Q: What does PBEsol give for Sn<sub>2</sub>CGe (No. 186)?
A: The density of states within about 0.2 eV of the Fermi energy is 0.224 states/eV per atom.

Task: estimate the LDA result for the magnesium zinc oxide MgZnO<sub>2</sub> (No. 187) (under 1.5 GPa pressure).
Answer: average volume per atom 11 Å^3/atom

Q: What does r²SCANh give for In<sub>6</sub>PSb<sub>5</sub> (No. 21) (under 0.5 GPa pressure)?
A: The calculated band gap is 0.6 eV.

Q: What does HSEsol give for intermetallic Pt<sub>3</sub>Au<sub>2</sub>Cu (No. 164)?
A: The average volume per atom is 15 Å^3/atom.

Task: estimate the PBEsol result for the rubidium tantalum fluoride RbTaF<sub>6</sub> (No. 225) (+1% [111] uniaxial strain) (remark: doubtful: two programs disagree under PBEsol).
Answer: softest optical mode frequency at q = 0 (negative if unstable) 19.01 cm⁻¹

Q: What does r2SCAN give for Ga<sub>2</sub>GeSe (No. 122) (under 6 GPa pressure)?
A: The average volume per atom is 22 Å^3/atom.

Task: estimate the PBEsol result for the hafnium telluride HfTe (No. 109) (remark: without LO-TO splitting).
Answer: top zone-centre optical mode 190 cm⁻¹

Task: estimate the r2SCAN result for Ba3SrC8 (C2).
Answer: static ε<sub>r</sub> 10

Q: What does PBEsol give for intermetallic CoCuSn<sub>4</sub> (No. 123)?
A: The softest optical mode frequency at q = 0 (negative if unstable) is 64.55 cm⁻¹, the 300 K lattice-scattering resistivity in the basal plane is 15.84 μΩ-cm, the phonon-limited resistivity along the c axis at 300 K is 12.99 μΩ-cm, the total EPC strength λ is 0.291 and the electron mean free path at 300 K is 10.38 nm.

Task: estimate the LDA result for Rh (No. 166).
Answer: density of states within about 0.2 eV of the Fermi energy 1.425 states/eV per atom and mean Fermi speed 4.237 10⁵ m/s

Task: estimate the r2SCAN result for PdInO2 (R-3m).
Answer: ρλ product along [001] 490.5 10⁻¹⁶ Ω m²

Task: estimate the HSE06 result for ZrPt<sub>2</sub>S<sub>2</sub>Te<sub>4</sub> (No. 156) (+1.5% equibiaxial strain in (0001)).
Answer: calculated band gap 0.0 eV

Q: What does r2SCAN give for InAl3P2Sb2 (R3m) (+1.5% biaxial strain in the (0001) plane)?
A: The average volume per atom is 27 Å^3/atom.

Q: What does r2SCAN give for intermetallic TaIrCo (No. 194)?
A: The elastic stiffness coefficient c<sub>33</sub> is 560.5 GPa, the elastic stiffness coefficient c<sub>44</sub> is 112.2 GPa, the Poisson's ratio (Hill) is 0.302, the longitudinal wave speed c<sub>L</sub> in a polycrystal is 5.275 km/s, the transverse sound velocity v<sub>t</sub> of the polycrystalline aggregate is 2.810 km/s and the Debye temperature (elastic) is 389.8 K.

Task: estimate the B3PW91 result for the barium silver titanium fluoride BaAg<sub>2</sub>TiF<sub>8</sub> (No. 10).
Answer: calculated band gap 3.9 eV

Task: estimate the PBEsol result for Ga<sub>3</sub>AlSbAs<sub>3</sub> (No. 6) (remark: without LO-TO splitting).
Answer: top zone-centre optical mode 335 cm⁻¹

Q: What does LDA (VWN) give for the cadmium erbium nitride CdEr<sub>3</sub>N (No. 221)?
A: The density of states within about 0.2 eV of the Fermi energy is 7.361 states/eV per atom, the spin polarisation near the Fermi level is -86.71 % and the maximum atom-resolved spin moment is 2.432 Bohr magnetons.

Q: What does PBEsol give for the calcium titanium nickel arsenide CaTiNiAs<sub>2</sub> (No. 119)?
A: The softest optical mode frequency at q = 0 (negative if unstable) is 101.5 cm⁻¹.

Task: estimate the PBEsol+DMFT result for the magnesium manganese oxide Mg<sub>3</sub>MnO<sub>4</sub> (No. 221).
Answer: maximum PM-phase persistent d-shell moment 4.811 Bohr magnetons and largest instantaneous d-electron local moment 4.829 Bohr magnetons

Q: What does HSE06 give for Sn<sub>2</sub>TiS<sub>5</sub>Se (No. 8)?
A: The calculated lowest direct band-gap energy E<sub>dir</sub> is 1.330 eV.

Q: What does WC give for NaSc₂BiO₆ (R3) (remark: doubtful: it includes the strain energy of another functional's geometry)?
A: The E<sub>f</sub> is -2.4 eV per atom.

Task: estimate the r2SCAN result for Sc<sub>4</sub>GeSe<sub>2</sub>P (No. 10).
Answer: avg. NN distance at the P site (6 neighbors) 2.651 Å

Task: estimate the OFR2 result for KNa2Sb (R3m) (remark: doubtful).
Answer: hole conductivity effective mass (directional harmonic mean) 0.536 m_0

Q: What does HSE06 give for RbSr3ZnPAs2 (Pmm2)?
A: The average volume per atom is 37 Å^3/atom.